{"formula": "gaseous FeI", "case": "name: iron monoiodide", "xc": "ωB97M-V//ωB97X-D3(BJ)", "remark": "a ground state's spin is unsure", "weight of Fe-centered 4s orbitals in the vertical-ionization hole orbital [%]": 66, "weight of I-centered 5p orbitals in the vertical-ionization hole orbital [%]": 20, "contribution from outside the free atoms' occupied shells to the orbital emptied by vertical ionisation [%]": 11, "root-mean-square radius of the orbital emptied on vertical ionisation [Å]": 2.0}